LaLuSe3 (Cmcm); DFT (r2SCAN); cell volume per atom: 26.8 Å³/atom